Relaxed structures from a DFT study of these cases:
- a 2-atom Pd cluster on bare RuAl(110)
- a single Pd adatom on bare RuAl(110)
- a 3-atom Pd cluster on bare RuAl(110)
- a 4-atom Pd cluster on bare RuAl(110)
- a 5-atom Pd cluster on bare RuAl(110)
- a 6-atom Pd cluster on bare RuAl(110)

They can include metastable forms and reference structures, such as a clean host or a free molecule. Learned potentials proposed many of the starting structures, and made any amorphous part.

A slab (Al32Pd4Ru32), relaxed in PBEsol with the first 32 atoms held:
68
Lattice="11.9071 0 0 -5.9535 8.4196 0 0 0 24.8" pbc="T T F"
Al 1.488 0 2
Al 4.465 0 2
Al 7.442 0 2
Al 10.419 0 2
Ru 0 2.105 2
Ru 2.977 2.105 2
Ru 5.954 2.105 2
Ru 8.93 2.105 2
Al -1.488 4.21 2
Al 1.488 4.21 2
Al 4.465 4.21 2
Al 7.442 4.21 2
Ru -2.977 6.315 2
Ru 0 6.315 2
Ru 2.977 6.315 2
Ru 5.954 6.315 2
Ru 0 0 4.105
Ru 2.977 0 4.105
Ru 5.954 0 4.105
Ru 8.93 0 4.105
Al -1.488 2.105 4.105
Al 1.488 2.105 4.105
Al 4.465 2.105 4.105
Al 7.442 2.105 4.105
Ru -2.977 4.21 4.105
Ru 0 4.21 4.105
Ru 2.977 4.21 4.105
Ru 5.954 4.21 4.105
Al -4.465 6.315 4.105
Al -1.488 6.315 4.105
Al 1.488 6.315 4.105
Al 4.465 6.315 4.105
Al 4.477 0.003 6.124
Al 1.482 0.006 6.24
Al 10.413 0.006 6.167
Ru 0.009 2.105 6.231
Ru 2.981 2.095 6.219
Ru 5.952 2.099 6.193
Ru 8.91 2.104 6.179
Al -1.489 4.204 6.219
Al 1.49 4.21 6.156
Al 4.472 4.206 6.201
Al 7.439 4.21 6.178
Ru -2.962 6.324 6.206
Ru 0.01 6.312 6.181
Ru 2.973 6.311 6.184
Ru 5.941 6.322 6.199
Al 1.488 8.416 6.18
Ru 5.887 0.021 8.242
Al 10.3 2.158 8.244
Al -4.485 6.402 8.222
Al 1.597 1.986 8.346
Al 7.417 2.074 8.296
Al 4.479 2.21 8.299
Ru 0.121 4.147 8.303
Ru 2.911 4.232 8.261
Ru 5.999 4.232 8.301
Ru 8.843 4.225 8.313
Al -1.365 6.176 8.273
Al 4.405 6.282 8.294
Al 1.463 6.37 8.286
Ru -2.742 8.37 8.325
Ru 2.975 8.416 8.255
Ru 11.758 0.026 8.37
Pd -0.116 2.188 10.116
Pd -2.954 6.323 10.108
Pd 5.993 6.342 10.153
Pd 1.583 0.175 10.323

A slab (Al32Pd4Ru32), relaxed in PBEsol with the first 32 atoms held:
68
Lattice="11.9071 0 0 -5.9535 8.4196 0 0 0 24.8" pbc="T T F"
Al 1.488 0 2
Al 4.465 0 2
Al 7.442 0 2
Al 10.419 0 2
Ru 0 2.105 2
Ru 2.977 2.105 2
Ru 5.954 2.105 2
Ru 8.93 2.105 2
Al -1.488 4.21 2
Al 1.488 4.21 2
Al 4.465 4.21 2
Al 7.442 4.21 2
Ru -2.977 6.315 2
Ru 0 6.315 2
Ru 2.977 6.315 2
Ru 5.954 6.315 2
Ru 0 0 4.105
Ru 2.977 0 4.105
Ru 5.954 0 4.105
Ru 8.93 0 4.105
Al -1.488 2.105 4.105
Al 1.488 2.105 4.105
Al 4.465 2.105 4.105
Al 7.442 2.105 4.105
Ru -2.977 4.21 4.105
Ru 0 4.21 4.105
Ru 2.977 4.21 4.105
Ru 5.954 4.21 4.105
Al -4.465 6.315 4.105
Al -1.488 6.315 4.105
Al 1.488 6.315 4.105
Al 4.465 6.315 4.105
Ru -0.01 2.105 6.182
Ru 2.958 2.105 6.189
Ru 5.972 2.105 6.189
Ru 8.94 2.105 6.182
Al -1.489 4.211 6.174
Al 1.482 4.219 6.163
Al 4.466 4.215 6.216
Al 7.448 4.219 6.164
Ru -2.966 6.318 6.215
Ru -0.011 6.317 6.215
Ru 2.988 6.312 6.215
Ru 5.943 6.312 6.215
Al -4.471 8.411 6.163
Al -1.488 8.415 6.216
Al 1.494 8.41 6.163
Al 4.466 8.418 6.175
Al 4.465 2.105 8.191
Ru -2.972 4.215 8.25
Ru -0.004 4.215 8.248
Ru 2.98 8.415 8.249
Ru 5.952 8.414 8.249
Ru 2.908 0.013 8.33
Ru 6.021 0.013 8.329
Al -1.487 2.104 8.296
Al 1.425 2.105 8.29
Al 7.505 2.106 8.29
Ru 2.908 4.197 8.329
Ru 6.02 4.196 8.33
Al -4.464 6.313 8.29
Al 1.488 6.316 8.288
Al -1.489 6.329 8.379
Al 4.465 6.301 8.379
Pd 3.062 2.107 10.134
Pd 5.868 2.103 10.134
Pd 4.464 4.58 10.322
Pd -1.489 8.05 10.322

A slab (Al32Pd4Ru32), relaxed in PBEsol with the first 32 atoms held:
68
Lattice="11.9071 0 0 -5.9535 8.4196 0 0 0 24.8" pbc="T T F"
Al 1.488 0 2
Al 4.465 0 2
Al 7.442 0 2
Al 10.419 0 2
Ru 0 2.105 2
Ru 2.977 2.105 2
Ru 5.954 2.105 2
Ru 8.93 2.105 2
Al -1.488 4.21 2
Al 1.488 4.21 2
Al 4.465 4.21 2
Al 7.442 4.21 2
Ru -2.977 6.315 2
Ru 0 6.315 2
Ru 2.977 6.315 2
Ru 5.954 6.315 2
Ru 0 0 4.105
Ru 2.977 0 4.105
Ru 5.954 0 4.105
Ru 8.93 0 4.105
Al -1.488 2.105 4.105
Al 1.488 2.105 4.105
Al 4.465 2.105 4.105
Al 7.442 2.105 4.105
Ru -2.977 4.21 4.105
Ru 0 4.21 4.105
Ru 2.977 4.21 4.105
Ru 5.954 4.21 4.105
Al -4.465 6.315 4.105
Al -1.488 6.315 4.105
Al 1.488 6.315 4.105
Al 4.465 6.315 4.105
Al 1.481 0.007 6.202
Al 4.465 0.004 6.158
Al 7.449 0.007 6.202
Al 10.419 0.007 6.208
Ru -0.003 2.11 6.193
Ru 2.979 2.108 6.21
Ru 5.951 2.108 6.211
Ru 8.933 2.11 6.192
Al -1.488 4.212 6.18
Al 1.481 4.204 6.155
Al 4.465 4.202 6.221
Al 7.45 4.204 6.155
Ru -2.969 6.32 6.18
Ru -0.008 6.32 6.18
Ru 2.958 6.306 6.194
Ru 5.973 6.306 6.194
Ru 0.022 4.174 8.248
Ru 8.908 4.174 8.249
Al 4.465 6.327 8.192
Ru 3.051 0 8.263
Ru 5.88 0.001 8.263
Al 1.497 2.054 8.287
Al 7.434 2.054 8.287
Al 10.419 2.086 8.297
Al 4.465 2.167 8.328
Ru 2.86 4.23 8.329
Ru 6.069 4.23 8.329
Al -1.488 6.243 8.285
Al -4.373 6.357 8.293
Al 1.396 6.358 8.293
Ru -5.942 8.409 8.319
Ru 2.965 8.409 8.319
Pd 3.044 6.24 10.121
Pd 5.887 6.239 10.121
Pd 4.465 3.844 10.29
Pd 4.465 5.575 12.22

A slab (Al32Pd4Ru32), relaxed in PBEsol with the first 32 atoms held:
68
Lattice="11.9071 0 0 -5.9535 8.4196 0 0 0 24.8" pbc="T T F"
Al 1.488 0 2
Al 4.465 0 2
Al 7.442 0 2
Al 10.419 0 2
Ru 0 2.105 2
Ru 2.977 2.105 2
Ru 5.954 2.105 2
Ru 8.93 2.105 2
Al -1.488 4.21 2
Al 1.488 4.21 2
Al 4.465 4.21 2
Al 7.442 4.21 2
Ru -2.977 6.315 2
Ru 0 6.315 2
Ru 2.977 6.315 2
Ru 5.954 6.315 2
Ru 0 0 4.105
Ru 2.977 0 4.105
Ru 5.954 0 4.105
Ru 8.93 0 4.105
Al -1.488 2.105 4.105
Al 1.488 2.105 4.105
Al 4.465 2.105 4.105
Al 7.442 2.105 4.105
Ru -2.977 4.21 4.105
Ru 0 4.21 4.105
Ru 2.977 4.21 4.105
Ru 5.954 4.21 4.105
Al -4.465 6.315 4.105
Al -1.488 6.315 4.105
Al 1.488 6.315 4.105
Al 4.465 6.315 4.105
Al 1.521 0.003 6.163
Al 10.386 0.003 6.162
Ru 0 2.084 6.221
Ru 2.986 2.1 6.211
Ru 5.953 2.108 6.182
Ru 8.922 2.101 6.211
Al -1.49 4.198 6.175
Al 1.49 4.197 6.173
Al 4.476 4.213 6.197
Al 7.431 4.212 6.193
Ru -2.967 6.316 6.195
Ru 0 6.298 6.183
Ru 2.966 6.315 6.194
Ru 5.954 6.341 6.236
Al -1.463 8.416 6.15
Al 1.465 8.416 6.155
Ru 5.95 8.355 8.243
Ru 3.067 0.043 8.276
Ru 5.946 0.016 8.255
Ru 8.853 0.045 8.278
Al -1.462 2.134 8.342
Al 1.464 2.124 8.34
Al 4.509 2.17 8.294
Al 7.397 2.155 8.295
Ru -2.953 4.207 8.264
Ru 2.941 4.209 8.265
Ru 0.006 4.257 8.253
Ru 5.96 4.287 8.315
Al -4.349 6.323 8.338
Al -1.48 6.327 8.3
Al 1.479 6.342 8.3
Al 4.35 6.314 8.333
Pd 5.949 6.451 10.144
Pd 1.457 0.463 10.242
Pd 10.456 0.478 10.246
Pd 5.955 8.051 12.205

A slab (Al32Pd4Ru32, net moment 0.5 μB), relaxed in r2SCAN+rVV10 with the first 32 atoms held:
68
Lattice="11.9071 0 0 -5.9535 8.4196 0 0 0 24.8" pbc="T T F"
Al 1.488 0 2
Al 4.465 0 2
Al 7.442 0 2
Al 10.419 0 2
Ru 0 2.105 2
Ru 2.977 2.105 2
Ru 5.954 2.105 2
Ru 8.93 2.105 2
Al -1.488 4.21 2
Al 1.488 4.21 2
Al 4.465 4.21 2
Al 7.442 4.21 2
Ru -2.977 6.315 2
Ru 0 6.315 2
Ru 2.977 6.315 2
Ru 5.954 6.315 2
Ru 0 0 4.105
Ru 2.977 0 4.105
Ru 5.954 0 4.105
Ru 8.93 0 4.105
Al -1.488 2.105 4.105
Al 1.488 2.105 4.105
Al 4.465 2.105 4.105
Al 7.442 2.105 4.105
Ru -2.977 4.21 4.105
Ru 0 4.21 4.105
Ru 2.977 4.21 4.105
Ru 5.954 4.21 4.105
Al -4.465 6.315 4.105
Al -1.488 6.315 4.105
Al 1.488 6.315 4.105
Al 4.465 6.315 4.105
Al 10.419 0.001 6.184
Ru -0.009 2.105 6.185
Ru 2.963 2.105 6.194
Ru 5.968 2.105 6.194
Ru 8.939 2.105 6.185
Al -1.489 4.209 6.184
Al 1.483 4.218 6.167
Al 4.465 4.216 6.217
Al 7.448 4.218 6.168
Ru -2.966 6.315 6.215
Ru -0.011 6.314 6.215
Ru 2.987 6.315 6.215
Ru 5.943 6.315 6.215
Al -4.471 8.411 6.168
Al -1.488 8.413 6.217
Al 1.494 8.411 6.168
Al 4.465 2.105 8.19
Ru 0.002 -0.001 8.281
Ru 8.929 0 8.281
Al -1.488 2.104 8.28
Al 1.436 2.105 8.269
Al 7.494 2.106 8.269
Ru -2.977 4.21 8.281
Ru 0.001 4.21 8.281
Al -4.465 6.314 8.265
Al 1.488 6.315 8.264
Ru 2.915 0.008 8.351
Ru 6.014 0.008 8.351
Ru 2.916 4.202 8.35
Ru 6.014 4.202 8.351
Al -1.489 6.323 8.36
Al 4.465 6.308 8.36
Pd 3.054 2.106 10.147
Pd 5.875 2.104 10.147
Pd 4.465 4.618 10.355
Pd -1.489 8.012 10.355

A slab (Al32Pd4Ru32), relaxed in RPBE with the first 32 atoms held:
68
Lattice="11.9071 0 0 -5.9535 8.4196 0 0 0 24.8" pbc="T T F"
Al 1.488 0 2
Al 4.465 0 2
Al 7.442 0 2
Al 10.419 0 2
Ru 0 2.105 2
Ru 2.977 2.105 2
Ru 5.954 2.105 2
Ru 8.93 2.105 2
Al -1.488 4.21 2
Al 1.488 4.21 2
Al 4.465 4.21 2
Al 7.442 4.21 2
Ru -2.977 6.315 2
Ru 0 6.315 2
Ru 2.977 6.315 2
Ru 5.954 6.315 2
Ru 0 0 4.105
Ru 2.977 0 4.105
Ru 5.954 0 4.105
Ru 8.93 0 4.105
Al -1.488 2.105 4.105
Al 1.488 2.105 4.105
Al 4.465 2.105 4.105
Al 7.442 2.105 4.105
Ru -2.977 4.21 4.105
Ru 0 4.21 4.105
Ru 2.977 4.21 4.105
Ru 5.954 4.21 4.105
Al -4.465 6.315 4.105
Al -1.488 6.315 4.105
Al 1.488 6.315 4.105
Al 4.465 6.315 4.105
Al 10.419 0.002 6.231
Ru -0.006 2.105 6.232
Ru 2.97 2.105 6.248
Ru 5.961 2.105 6.248
Ru 8.937 2.105 6.232
Al -1.489 4.208 6.231
Al 1.49 4.216 6.222
Al 7.44 4.216 6.223
Al -4.463 8.413 6.222
Al 1.486 8.413 6.223
Al 4.465 4.215 6.276
Ru -2.967 6.313 6.261
Ru -0.009 6.313 6.261
Ru 2.986 6.316 6.261
Ru 5.944 6.316 6.261
Al -1.488 8.414 6.276
Al 4.465 2.105 8.332
Ru 0.004 0.003 8.366
Ru 8.927 0.004 8.366
Al -1.488 2.104 8.393
Al 1.447 2.105 8.379
Al 7.483 2.106 8.379
Ru 0.003 4.207 8.366
Ru 8.928 4.206 8.366
Al -4.465 6.314 8.374
Al 1.488 6.315 8.374
Ru 2.929 4.212 8.458
Ru 6.001 4.211 8.458
Al -1.488 6.31 8.468
Al 4.465 6.32 8.468
Ru -3.025 8.418 8.458
Ru 0.048 8.418 8.459
Pd 3.022 2.106 10.332
Pd 5.907 2.105 10.332
Pd 4.465 4.699 10.529
Pd -1.489 7.931 10.528

A slab (Al32Pd4Ru32, net moment 0.2 μB), relaxed in r2SCAN+rVV10 with the first 32 atoms held:
68
Lattice="11.9071 0 0 -5.9535 8.4196 0 0 0 24.8" pbc="T T F"
Al 1.488 0 2
Al 4.465 0 2
Al 7.442 0 2
Al 10.419 0 2
Ru 0 2.105 2
Ru 2.977 2.105 2
Ru 5.954 2.105 2
Ru 8.93 2.105 2
Al -1.488 4.21 2
Al 1.488 4.21 2
Al 4.465 4.21 2
Al 7.442 4.21 2
Ru -2.977 6.315 2
Ru 0 6.315 2
Ru 2.977 6.315 2
Ru 5.954 6.315 2
Ru 0 0 4.105
Ru 2.977 0 4.105
Ru 5.954 0 4.105
Ru 8.93 0 4.105
Al -1.488 2.105 4.105
Al 1.488 2.105 4.105
Al 4.465 2.105 4.105
Al 7.442 2.105 4.105
Ru -2.977 4.21 4.105
Ru 0 4.21 4.105
Ru 2.977 4.21 4.105
Ru 5.954 4.21 4.105
Al -4.465 6.315 4.105
Al -1.488 6.315 4.105
Al 1.488 6.315 4.105
Al 4.465 6.315 4.105
Al 1.478 0.006 6.203
Al 4.465 0.002 6.165
Al 7.452 0.006 6.203
Al 10.419 0.009 6.215
Ru -0.003 2.111 6.196
Ru 2.979 2.102 6.212
Ru 5.951 2.102 6.212
Ru 8.933 2.111 6.196
Al -1.488 4.213 6.189
Al 1.481 4.205 6.163
Al 4.465 4.201 6.22
Al 7.449 4.205 6.163
Ru -2.969 6.322 6.186
Ru -0.008 6.321 6.186
Ru 2.963 6.307 6.2
Ru 5.967 6.307 6.2
Al 4.465 6.341 8.196
Al 1.496 2.067 8.267
Al 7.435 2.067 8.267
Al 10.419 2.09 8.283
Al 4.465 2.157 8.306
Ru 0.02 4.181 8.279
Ru 2.884 4.224 8.348
Ru 6.046 4.224 8.348
Ru 8.91 4.181 8.279
Al -1.488 6.249 8.27
Al -4.388 6.348 8.271
Al 1.411 6.348 8.271
Ru -5.936 8.417 8.346
Ru -2.914 8.418 8.293
Ru -0.063 8.418 8.293
Ru 2.959 8.417 8.346
Pd 3.034 6.228 10.132
Pd 5.897 6.228 10.133
Pd 4.465 3.791 10.328
Pd 4.465 5.587 12.244

A slab (Al32Pd4Ru32), relaxed in RPBE with the first 32 atoms held:
68
Lattice="11.9071 0 0 -5.9535 8.4196 0 0 0 24.8" pbc="T T F"
Al 1.488 0 2
Al 4.465 0 2
Al 7.442 0 2
Al 10.419 0 2
Ru 0 2.105 2
Ru 2.977 2.105 2
Ru 5.954 2.105 2
Ru 8.93 2.105 2
Al -1.488 4.21 2
Al 1.488 4.21 2
Al 4.465 4.21 2
Al 7.442 4.21 2
Ru -2.977 6.315 2
Ru 0 6.315 2
Ru 2.977 6.315 2
Ru 5.954 6.315 2
Ru 0 0 4.105
Ru 2.977 0 4.105
Ru 5.954 0 4.105
Ru 8.93 0 4.105
Al -1.488 2.105 4.105
Al 1.488 2.105 4.105
Al 4.465 2.105 4.105
Al 7.442 2.105 4.105
Ru -2.977 4.21 4.105
Ru 0 4.21 4.105
Ru 2.977 4.21 4.105
Ru 5.954 4.21 4.105
Al -4.465 6.315 4.105
Al -1.488 6.315 4.105
Al 1.488 6.315 4.105
Al 4.465 6.315 4.105
Al 4.465 0.001 6.228
Ru -0.002 2.112 6.24
Ru 8.932 2.112 6.24
Al -1.488 4.214 6.234
Al 1.49 4.207 6.227
Al 7.44 4.207 6.227
Ru -2.972 6.319 6.233
Ru -0.005 6.319 6.233
Al 1.478 0.005 6.252
Al 7.452 0.005 6.252
Al 10.419 0.01 6.267
Ru 2.979 2.103 6.254
Ru 5.952 2.103 6.254
Al 4.465 4.202 6.278
Ru 2.971 6.31 6.251
Ru 5.959 6.31 6.251
Al 4.465 6.343 8.339
Ru 0.024 0.004 8.43
Ru 8.907 0.004 8.431
Al 1.496 2.087 8.375
Al 4.465 2.122 8.411
Al 7.434 2.087 8.375
Al 10.418 2.084 8.386
Ru 0.003 4.187 8.368
Ru 8.927 4.187 8.368
Al -4.406 6.328 8.381
Al -1.488 6.278 8.382
Al 1.429 6.327 8.381
Ru -2.942 8.414 8.383
Ru -0.035 8.414 8.383
Ru 2.921 4.21 8.457
Ru 6.01 4.21 8.457
Pd 3.012 6.211 10.328
Pd 5.918 6.21 10.328
Pd 4.465 3.707 10.512
Pd 4.465 5.517 12.504

A slab (Al32Pd5Ru32), relaxed in PBEsol with the first 32 atoms held:
69
Lattice="11.9071 0 0 -5.9535 8.4196 0 0 0 24.8" pbc="T T F"
Al 1.488 0 2
Al 4.465 0 2
Al 7.442 0 2
Al 10.419 0 2
Ru 0 2.105 2
Ru 2.977 2.105 2
Ru 5.954 2.105 2
Ru 8.93 2.105 2
Al -1.488 4.21 2
Al 1.488 4.21 2
Al 4.465 4.21 2
Al 7.442 4.21 2
Ru -2.977 6.315 2
Ru 0 6.315 2
Ru 2.977 6.315 2
Ru 5.954 6.315 2
Ru 0 0 4.105
Ru 2.977 0 4.105
Ru 5.954 0 4.105
Ru 8.93 0 4.105
Al -1.488 2.105 4.105
Al 1.488 2.105 4.105
Al 4.465 2.105 4.105
Al 7.442 2.105 4.105
Ru -2.977 4.21 4.105
Ru 0 4.21 4.105
Ru 2.977 4.21 4.105
Ru 5.954 4.21 4.105
Al -4.465 6.315 4.105
Al -1.488 6.315 4.105
Al 1.488 6.315 4.105
Al 4.465 6.315 4.105
Al 1.485 0.013 6.199
Al 4.469 0.013 6.2
Al 7.434 0.01 6.191
Al 10.427 0.01 6.19
Ru -0.001 2.107 6.209
Ru 2.977 2.108 6.204
Ru 5.954 2.108 6.209
Ru 8.931 2.111 6.233
Al -1.467 4.201 6.171
Al 1.492 4.209 6.168
Al 4.462 4.208 6.168
Al 7.42 4.201 6.173
Ru -2.977 6.303 6.16
Ru 0.014 6.318 6.192
Ru 2.977 6.322 6.192
Ru 5.939 6.318 6.192
Ru 2.977 4.169 8.243
Al -4.417 6.369 8.199
Al -1.538 6.373 8.199
Ru 2.975 0.06 8.289
Al -1.467 2.079 8.339
Al 1.446 2.102 8.304
Al 4.506 2.101 8.304
Al 7.423 2.078 8.339
Ru -2.976 4.221 8.277
Ru 0.022 4.224 8.297
Ru 5.931 4.223 8.297
Al 1.531 6.296 8.312
Al 4.424 6.293 8.312
Ru 0.02 8.386 8.315
Ru 2.978 8.409 8.263
Ru 5.935 8.385 8.314
Pd -0.171 6.154 10.133
Pd 6.125 6.155 10.133
Pd -2.977 6.073 10.204
Pd -1.562 3.673 10.328
Pd 7.516 3.672 10.326

A slab (Al32Pd5Ru32), relaxed in PBEsol with the first 32 atoms held:
69
Lattice="11.9071 0 0 -5.9535 8.4196 0 0 0 24.8" pbc="T T F"
Al 1.488 0 2
Al 4.465 0 2
Al 7.442 0 2
Al 10.419 0 2
Ru 0 2.105 2
Ru 2.977 2.105 2
Ru 5.954 2.105 2
Ru 8.93 2.105 2
Al -1.488 4.21 2
Al 1.488 4.21 2
Al 4.465 4.21 2
Al 7.442 4.21 2
Ru -2.977 6.315 2
Ru 0 6.315 2
Ru 2.977 6.315 2
Ru 5.954 6.315 2
Ru 0 0 4.105
Ru 2.977 0 4.105
Ru 5.954 0 4.105
Ru 8.93 0 4.105
Al -1.488 2.105 4.105
Al 1.488 2.105 4.105
Al 4.465 2.105 4.105
Al 7.442 2.105 4.105
Ru -2.977 4.21 4.105
Ru 0 4.21 4.105
Ru 2.977 4.21 4.105
Ru 5.954 4.21 4.105
Al -4.465 6.315 4.105
Al -1.488 6.315 4.105
Al 1.488 6.315 4.105
Al 4.465 6.315 4.105
Al 10.419 0.002 6.15
Al 1.484 4.21 6.139
Al 7.446 4.21 6.139
Al -1.488 8.417 6.149
Al 1.489 0 6.22
Al 7.442 0 6.22
Ru -0.008 2.107 6.185
Ru 2.969 2.11 6.22
Ru 5.961 2.11 6.219
Ru 8.938 2.107 6.185
Al -1.488 4.21 6.174
Al 4.465 4.21 6.243
Ru -2.969 6.313 6.185
Ru -0.008 6.313 6.186
Ru 2.969 6.31 6.22
Ru 5.961 6.31 6.219
Ru 0.032 4.21 8.247
Ru 8.899 4.21 8.247
Ru 3.11 0.033 8.305
Ru 5.819 0.033 8.305
Al 1.384 1.982 8.275
Al 7.546 1.982 8.275
Al -1.488 2.167 8.288
Al 4.465 2.292 8.256
Al 4.465 6.129 8.256
Al -1.488 6.251 8.289
Al -4.36 6.438 8.275
Al 1.383 6.439 8.277
Ru 3.109 8.388 8.305
Ru 5.821 8.387 8.305
Ru 2.689 4.211 8.371
Ru 6.24 4.21 8.371
Pd 2.931 2.042 10.139
Pd 5.999 2.043 10.139
Pd 2.932 6.379 10.139
Pd 5.999 6.377 10.139
Pd 4.464 4.21 10.303

A slab (Al32Pd5Ru32), relaxed in PBEsol with the first 32 atoms held:
69
Lattice="11.9071 0 0 -5.9535 8.4196 0 0 0 24.8" pbc="T T F"
Al 1.488 0 2
Al 4.465 0 2
Al 7.442 0 2
Al 10.419 0 2
Ru 0 2.105 2
Ru 2.977 2.105 2
Ru 5.954 2.105 2
Ru 8.93 2.105 2
Al -1.488 4.21 2
Al 1.488 4.21 2
Al 4.465 4.21 2
Al 7.442 4.21 2
Ru -2.977 6.315 2
Ru 0 6.315 2
Ru 2.977 6.315 2
Ru 5.954 6.315 2
Ru 0 0 4.105
Ru 2.977 0 4.105
Ru 5.954 0 4.105
Ru 8.93 0 4.105
Al -1.488 2.105 4.105
Al 1.488 2.105 4.105
Al 4.465 2.105 4.105
Al 7.442 2.105 4.105
Ru -2.977 4.21 4.105
Ru 0 4.21 4.105
Ru 2.977 4.21 4.105
Ru 5.954 4.21 4.105
Al -4.465 6.315 4.105
Al -1.488 6.315 4.105
Al 1.488 6.315 4.105
Al 4.465 6.315 4.105
Al 1.462 0 6.171
Al 4.492 0 6.171
Al 7.457 0.007 6.169
Al 10.404 0.007 6.168
Ru 0 2.105 6.21
Ru 2.977 2.086 6.214
Ru 5.954 2.105 6.21
Ru 8.93 2.124 6.213
Al -1.462 4.21 6.172
Al 1.503 4.203 6.168
Al 4.45 4.203 6.169
Al 7.416 4.21 6.172
Ru -2.977 6.315 6.209
Ru 0.022 6.315 6.201
Ru 2.977 6.315 6.192
Ru 5.931 6.315 6.201
Al -1.464 6.315 8.237
Al 7.417 6.314 8.237
Ru 5.991 0.029 8.302
Ru 11.869 0.028 8.301
Ru 2.977 0.092 8.26
Ru 8.93 4.119 8.261
Ru 0.038 4.182 8.302
Ru 2.976 4.211 8.262
Ru 5.917 4.181 8.302
Al 1.501 6.316 8.324
Al 4.453 6.313 8.324
Ru 2.978 8.418 8.262
Al -1.48 2.094 8.356
Al 1.48 2.116 8.356
Al 4.473 2.117 8.357
Al 7.435 2.093 8.356
Pd -1.582 4.942 10.239
Pd 7.536 4.942 10.239
Pd -4.372 7.688 10.238
Pd -1.582 7.689 10.238
Pd -2.975 6.317 12.023

A slab (Al32Pd5Ru32), relaxed in PBEsol with the first 32 atoms held:
69
Lattice="11.9071 0 0 -5.9535 8.4196 0 0 0 24.8" pbc="T T F"
Al 1.488 0 2
Al 4.465 0 2
Al 7.442 0 2
Al 10.419 0 2
Ru 0 2.105 2
Ru 2.977 2.105 2
Ru 5.954 2.105 2
Ru 8.93 2.105 2
Al -1.488 4.21 2
Al 1.488 4.21 2
Al 4.465 4.21 2
Al 7.442 4.21 2
Ru -2.977 6.315 2
Ru 0 6.315 2
Ru 2.977 6.315 2
Ru 5.954 6.315 2
Ru 0 0 4.105
Ru 2.977 0 4.105
Ru 5.954 0 4.105
Ru 8.93 0 4.105
Al -1.488 2.105 4.105
Al 1.488 2.105 4.105
Al 4.465 2.105 4.105
Al 7.442 2.105 4.105
Ru -2.977 4.21 4.105
Ru 0 4.21 4.105
Ru 2.977 4.21 4.105
Ru 5.954 4.21 4.105
Al -4.465 6.315 4.105
Al -1.488 6.315 4.105
Al 1.488 6.315 4.105
Al 4.465 6.315 4.105
Al 7.494 0 6.096
Al 10.366 0 6.089
Al 1.492 0 6.194
Al 4.463 0 6.193
Ru -0.015 2.086 6.212
Ru 5.969 2.088 6.209
Ru 8.931 2.126 6.176
Al -1.482 4.219 6.189
Al 1.482 4.2 6.186
Al 4.472 4.201 6.19
Al 7.435 4.219 6.186
Ru 0.015 6.331 6.21
Ru 2.977 6.293 6.176
Ru 5.938 6.334 6.211
Ru 2.977 2.095 6.254
Ru -2.976 6.325 6.254
Ru 6.18 0 8.204
Ru 8.939 0 8.23
Ru 11.665 0.001 8.201
Al 7.513 2.183 8.29
Al 10.349 2.2 8.291
Ru 2.97 4.109 8.299
Ru 0.007 4.212 8.279
Ru 5.961 4.208 8.28
Ru -2.983 4.311 8.299
Al 1.56 6.237 8.29
Al 4.396 6.22 8.29
Ru 2.986 0 8.376
Al 1.384 2.048 8.362
Al 4.571 2.058 8.361
Al -1.383 6.362 8.363
Al 7.336 6.373 8.361
Pd 1.168 0.004 10.247
Pd 2.982 2.055 10.224
Pd -2.98 6.363 10.224
Pd -1.166 8.413 10.26
Pd 2.971 0 12.053

A slab (Al32Pd5Ru32, net moment 0.7 μB), relaxed in r2SCAN+rVV10 with the first 32 atoms held:
69
Lattice="11.9071 0 0 -5.9535 8.4196 0 0 0 24.8" pbc="T T F"
Al 1.488 0 2
Al 4.465 0 2
Al 7.442 0 2
Al 10.419 0 2
Ru 0 2.105 2
Ru 2.977 2.105 2
Ru 5.954 2.105 2
Ru 8.93 2.105 2
Al -1.488 4.21 2
Al 1.488 4.21 2
Al 4.465 4.21 2
Al 7.442 4.21 2
Ru -2.977 6.315 2
Ru 0 6.315 2
Ru 2.977 6.315 2
Ru 5.954 6.315 2
Ru 0 0 4.105
Ru 2.977 0 4.105
Ru 5.954 0 4.105
Ru 8.93 0 4.105
Al -1.488 2.105 4.105
Al 1.488 2.105 4.105
Al 4.465 2.105 4.105
Al 7.442 2.105 4.105
Ru -2.977 4.21 4.105
Ru 0 4.21 4.105
Ru 2.977 4.21 4.105
Ru 5.954 4.21 4.105
Al -4.465 6.315 4.105
Al -1.488 6.315 4.105
Al 1.488 6.315 4.105
Al 4.465 6.315 4.105
Al 1.487 0.012 6.203
Al 4.467 0.013 6.203
Al 7.434 0.009 6.196
Al 10.427 0.009 6.195
Ru 0.001 2.106 6.211
Ru 2.977 2.107 6.204
Ru 5.953 2.106 6.211
Ru 8.931 2.106 6.235
Al -1.468 4.2 6.171
Al 1.496 4.209 6.171
Al 4.458 4.209 6.171
Al 7.421 4.2 6.171
Ru -2.977 6.304 6.172
Ru 0.011 6.319 6.2
Ru 2.977 6.326 6.199
Ru 5.942 6.319 6.2
Al -4.419 6.364 8.198
Al -1.535 6.366 8.198
Ru 2.976 0.056 8.318
Al -1.464 2.082 8.317
Al 1.452 2.104 8.282
Al 4.502 2.103 8.282
Al 7.419 2.082 8.317
Ru -2.976 4.215 8.294
Ru 0.025 4.222 8.315
Ru 2.977 4.174 8.278
Ru 5.929 4.222 8.315
Al 1.526 6.296 8.296
Al 4.428 6.295 8.296
Ru 0.016 8.389 8.343
Ru 2.977 8.409 8.297
Ru 5.939 8.388 8.342
Pd -2.977 6.077 10.22
Pd -0.162 6.165 10.151
Pd 6.115 6.166 10.151
Pd -1.552 3.642 10.351
Pd 7.505 3.641 10.35
